YScAl6 (P-6m2) by DFT (r2SCAN) => N(E_F) 0.39 per eV per atom
Bi2 Cs3 K1 O5 (Cm) by r2SCAN+rVV10 => volume 26.1 Å³/atom
LaNiI (P-3m1) by r2SCAN+rVV10 => basal-plane hole effective mass 1.0 m_0, hole effective mass along [001] 7.8 m_0
NaTaTeO6 (P-31c) by DFT (r2SCAN) => unsigned quadrupole coupling constant (QCC) of Ta 1380 MHz, position of the highest-frequency peak in the tantalum NQR spectrum 296 MHz, electric field gradient V_zz at Te 1.20 ×10²¹ V/m², η of the EFG at Te 0.00, electric field gradient V_zz at O 9.25 ×10²¹ V/m², η of the EFG at O 0.23